First-principles data

Formula; Symmetry; System; Theory; Remark; Result
β-Ga2O3; C2/m, no. 12; In-Zn pair (InGa–ZnGa), charge 0, spin 1/2, on the Ga site with 4 O at a mean 1.84 Å and the Ga site with 6 O at a mean 2.00 Å, about Cs symmetry, nucleus: O with 1 Zn at 2.02 Å and 2 Ga at 2.05 Å, with the most spin; r²SCAN on HSE06 geometries; in a test radical the isotropic part was over 25% off the all-electron value; "Fermi contact hyperfine coupling a_iso of ¹⁷O -91.1 MHz; axial component of the ¹⁷O hyperfine tensor, (A∥ − A_iso)/2 -110 MHz"
CH3C(CH2)NCHCHNC(CH3)CH3(ads) → CH3C(CH3)NCHCHN(ads) + CH3CCH2(ads) on NiAl(100) with Al termination; -; -; harmonic transition-state theory on optB88-vdW//rev-vdW-DF2; "the same calculation in rev-vdW-DF2 missed its lab check on barriers; the barrier may be too low, as DFT didn't follow the whole path"; "decadic logarithm of the forward rate coefficient in s⁻¹ at 200 °C 6.5; decadic logarithm of the forward rate coefficient in s⁻¹ at 300 °C 7.8; decadic logarithm of the forward rate coefficient in s⁻¹ at 400 °C 8.7; log10 of the reverse rate constant in s⁻¹ at 300 °C, per site at unit coverages 6.0"
monoclinic (P21/c) HfO2 with Sr on 3.12% of the cation sites and W on 3.12% of the cation sites; -; stress-free, one quasi-random Hf30SrWO64 cell; r²SCAN+rVV10; not checked against measurements; average high-frequency dielectric constant ε∞ 4.65
InAs; F-43m, no. 216; under (111)[1-10] shear, all other stress components relaxed; DFT (r2SCAN); -; "energy increase ΔE relative to the unsheared crystal at 21% shear strain 80.7 meV atom⁻¹; energy increase ΔE relative to the unsheared crystal at 24.5% shear strain 106.4 meV atom⁻¹; energy increase ΔE relative to the unsheared crystal at 28% shear strain 134.1 meV atom⁻¹; energy increase ΔE relative to the unsheared crystal at 31.5% shear strain 162.8 meV atom⁻¹; energy increase ΔE relative to the unsheared crystal at 35% shear strain 191.6 meV atom⁻¹; energy increase ΔE relative to the unsheared crystal at 38.5% shear strain 219.0 meV atom⁻¹"
CH3OH* to CH3* + OH* conversion on an acac-precovered Mo(321) surface (1.8 acac per nm²); -; 1.67 nm² cell, acac: acetylacetonate; rev-vdW-DF2; "the layer has a lower arrangement that the search missed; the program warned about an electronic state"; "r(C···O) of the scissile bond in the transition structure 2.01 Å; abs(ν_imag) at the TS, rigid slab 488 cm^-1; total net Bader charge of the adsorbed species in the TS geometry -0.35 e; ZPE correction to the forward barrier -0.12 eV"
F substituting for N near the interface of Al2O3 on GaN(0001); -; Ga-face GaN(0001)/Al2O3, interface no. 1, 6.2 Å on the GaN side; HISS; "one site in one model; shallow levels aren't counted"; "stable charge state at the VBM of GaN 2 e; favored charge state under n-type-limit conditions, EF = EC of GaN 0.00 e"
single Mg adatom on the adsorbate-free W-terminated WC(0001) face; -; non-reacted adsorption configuration; r²SCAN+rVV10; this method missed its lab check; binding energy relative to the free atom (positive = bound) 1.98 eV
amorphous Ga-Zn-O with Ga:Zn = 5:1; -; "O vacancy with one H 2.9 Å away (charge 0; as H on metal; the missing O was bonded to 3 Ga; the metals nearest to the vacant site are Ga at 1.7 Å, Ga at 1.8 Å, Ga at 2.2 Å, Ga at 3.4 Å and Ga at 3.4 Å)"; LAK on r²SCAN geometries; "not checked against measurements; a learned potential made the glass; this form is never the stable one in HSE06"; "second-moment width √M2 of the full In, Ga and H ESR hyperfine envelope 97.1 mT; root-mean-square width of the entire electron spin resonance spectrum arising from indium, gallium and hydrogen hyperfine interactions (neglecting the nucleus that broadens it most) 9.8 mT; spin PR (fraction of the ~170-atom supercell) 0.036"
the gas-phase ion-pair formation e⁻ + CrCp(CO)(NO) → CrCp(CO)⁺ + NO⁻ + e⁻; -; -; ωB97M-V//ωB97X-D3(BJ); "not checked against measurements; spin-contaminated"; reaction threshold energy from thermochemistry at 0 K 8.34 eV
the reaction CHOH* → CH* + OH* on Al-terminated Ni2Al3(10-11); -; -; RPBE//rev-vdW-DF2; not checked against measurements; surface reaction energy ΔE, each adsorbate in its own cell -2.73 eV
Cu; Fm-3m, no. 225; pair of substitutional Ta and F atoms on the Cu sublattice, separated by 2.01 Å, their lattice sites by 2.53 Å, 4 host atoms adjacent to both, 108-site supercell; PBEsol on rescaled r²SCAN geometries; "the same calculation in r2SCAN missed its lab check on indium's pairs in Cu and Ag; the interaction reaches far, so further shells and periodic images may matter"; Eb (positive if bound) 0.580 eV
Pd(111) (clean surface); -; ordered monolayer of the phosphonic acid C6H7O3P (R-PO(OH)2 → RPO3H* + ½ H2, R = phenyl), packing density 4.36 molecules/nm², 2 per supercell; BEEF-vdW on rev-vdW-DF2 geometries; "not checked against measurements; r2SCAN+rVV10's magnetism here may be an artefact"; bare-substrate work function 5.47 eV